Simulation summary

Calculations on an O atom (bonded to 1 In, 1 Ga and 2 Zn; 3.85 Å from the defect) at interstitial H (charge -1; as a hydroxyl; nearest metals Ga at 2.3 Å, Zn at 2.5 Å, Zn at 3.0 Å, In at 3.2 Å and Zn at 3.4 Å) in a-In–Ga–Zn–O with cation ratio In:Ga:Zn = 1:3:2 with r2SCAN meta-GGA (remark: such values missed their lab check; a learned potential made the glass; metals trap two of the electrons, and in HSE06 such forms are almost never as stable as charge +1) yield a ¹⁷O NMR quadrupolar coupling parameter C_Q of 3.84 MHz and a quadrupolar asymmetry parameter η_Q of 0.89.
With r2SCAN meta-GGA, we obtain for Si₃Ge in the P-4m2 structure with 1.04% substitution of Si by Te (3.8×10²⁰ cm⁻³) (ordered alloy host, neutral dopants in a periodic supercell, site with 2 Si and 2 Ge neighbors, lattice fixed at undoped r2SCAN values, C_2v site) (remark: not checked against measurements; another form is close in energy, and other methods may prefer it) a mean bond distance between the tellurium atom and its first neighbours of 2.673 Å, a minimum nearest-neighbor bond length d_min of Te of 2.635 Å, a longest first-neighbour distance around the tellurium atom of 2.712 Å, a distance of Te from the ideal lattice position of 0.01 Å and a mean NN distance d_NN of the replaced atom (undoped host) of 2.379 Å.